reaction Al(C2H5)3* → Al(C2H5)2* + C2H5* on Al-terminated RuAl(100) precovered with 1.9 chd per nm², 1.61 nm² cell, chd: 1,3-cyclohexadiene by rev-vdW-DF2 (remark: this method missed its lab check on clean surfaces' barriers; the barrier may be too high, as the path starts above the reactants' lowest state) → activation energy from the adsorbed reactant 1.00 eV, TS energy vs. gas-phase reactant -0.69 eV
CCCHO* → CHCC* + O* on Rh(100) by optB88-vdW//rev-vdW-DF2 (remark: the same calculation in rev-vdW-DF2 missed its lab check) → activation energy from the adsorbed reactant 1.23 eV
the reaction CH3C(CH)OH* → CH3C(CH)O* + H* on Al/Cu-terminated η2-CuAl(001) (axes b < c < a) by RPBE//rev-vdW-DF2 → activation energy from the adsorbed reactant 0.46 eV
conversion of Ru(acac)2(CO)2* to co-adsorbed Ru(acac)(CO)2* and acac* on Ru(0001) covered beforehand with 13.2 Al per nm², 1.59 nm² cell, acac: acetylacetonate by r²SCAN+rVV10//rev-vdW-DF2 (remark: the same calculation in rev-vdW-DF2 missed its lab check on clean surfaces' barriers; the surface itself rearranges; the search may have missed a lower arrangement of the layer) → activation energy from the adsorbed reactant 1.13 eV, TS energy vs. gas-phase reactant -3.05 eV
the reaction Al(CH3)3* → Al(CH3)2* + CH3* on Al-terminated θ-CuAl2(001) precovered with 3.8 (Cp) per nm², 1.83 nm² cell by optB88-vdW//rev-vdW-DF2 (remark: the same calculation in rev-vdW-DF2 missed its lab check on clean surfaces' barriers; the surface itself rearranges; the barrier may be far too high, as the path may not begin at the reactant's lowest pose; the layer rearranges into a higher form than its reference, and a lower one may exist; the search may have missed a lower arrangement of the layer) → activation energy from the adsorbed reactant 1.66 eV
SiCl4* dissociation into SiCl3* and Cl* on Si-terminated CoSi2(111) with 5.4 preadsorbed Co atoms per nm², 1.12 nm² cell by rev-vdW-DF2 (remark: this method missed its lab check on clean surfaces' barriers; the program warned about an electronic state; the saddle is mainly another motion than the bond's breaking) → activation energy from the adsorbed reactant 0.25 eV, TS energy vs. gas-phase reactant -0.78 eV
CHCCHC* → CCHCC* + H* on Ir(100) by r²SCAN+rVV10//rev-vdW-DF2 (remark: the same calculation in rev-vdW-DF2 missed its lab check) → activation energy from the adsorbed reactant 1.02 eV
SiH2Cl2* scission to SiH2Cl* + Cl* over Ni-terminated δ-phase Ni2Si (100) (lattice axes b < a < c) carrying 5.7 preadsorbed CO per nm², 1.05 nm² cell by r²SCAN+rVV10//rev-vdW-DF2 (remark: the same calculation in rev-vdW-DF2 missed its lab check on clean surfaces' barriers; the layer rearranges into a higher form than its reference, and a lower one may exist; an adsorbed state may be short-lived; the barrier may be too high, as the path starts above the reactants' lowest state; the saddle has no imaginary mode on a rigid slab; the barrier may be too low, as DFT didn't follow the whole path) → activation energy from the adsorbed reactant 1.09 eV